DFT-PBEsol gives orthorhombic cadmium orthostannate an E_f of -1.4 eV/atom.
DFT-PBE gives Al5Cu3Ni2 in P4/mmm, tetragonal an E_f of -0.4 eV/atom.
DFT (LDA) predicts that a 2D sheet of rhombohedral tungsten disulphide (1 layer) (remark: doubtful: it includes the strain energy of another functional's geometry) has an E_f of -1.0 eV/atom.
DFT-PBE gives C3MoSi2 in Imm2, orthorhombic (remark: doubtful: it includes the strain energy of another functional's geometry) an E_f of 0.2 eV/atom.